crystal, symmetry, system, method, remark, result, observed
orthorhombic InAl3As4, No. 38, -, PBEsol, doubtful: the result may have an error that comes from the set-up or the analysis, effective mass of electrons 0.15 m0, -
AlSb, -, "(110) facet, 6.5 Å film", vdW-DF-C09, doubtful: the gap is so narrow that the bands may be crossed or inverted, calculated energy gap 0.12 eV, "bulk AlSb (zincblende, F-43m): band gap 1.6 eV (0 K)"
monoclinic WMoSe4, No. 6, "two-dimensional crystal, 1 layer", PBE+D3(BJ), -, conduction band minimum below the vacuum level 3.66 eV, -
hexagonal Al2SeS, No. 187, "neutral Se_S center, 32-atom cell, from the pure elements", r2SCAN+rVV10, doubtful: it includes the strain energy of another functional's geometry, E_form 0.43 eV, -